Calculated properties

crystal, symmetry, case, method, remark, change in the rigid work of separation per Sn atom (from the pure crystal's) [eV], peak traction (in rigid separation) [GPa], relative change in the peak traction (from the pure crystal's) [%]
Fe, Im-3m, "brittle cleavage along a (100) sheet of Sn solutes occupying Fe lattice sites, Γ_Sn = 3.22 nm⁻² (1 per 4 primitive 2D cells), cell charge q = 0, cleaved between atomic planes spaced by 1.39 Å", DFT-PBEsol, not checked against measurements, -2.10, 33.6, -18.0